Simulation summary

Formula & Case & Functional & Remark & Result \\
\hline
reaction Al(acac)(CH3)2* → Al(acac)(CH3)* + CH3* on Al/Ir-terminated IrAl(110) & acac: acetylacetonate & harmonic transition-state theory on RPBE//rev-vdW-DF2 & a bond is so stretched that an adsorbate may be little more than its pieces; the reactant is unbound in this method, so this means little & base-10 logarithm of the forward reaction rate constant in s⁻¹ at 200 °C 11.2; base-10 logarithm of the forward reaction rate constant in s⁻¹ at 300 °C 11.6; base-10 logarithm of the forward reaction rate constant in s⁻¹ at 400 °C 11.9 \\
L12 Al3Lu(111) under a thin melt-quenched SiO2 layer & layer atom density 40 per nm², sample mean (N = 2), simulation cell area 120 Å² & DFT (r2SCAN) & not checked against measurements; a learned potential made the layer & share of surface-reflected electrons that conserve k∥ 0.36; share of reflected electrons that change band 0.42 \\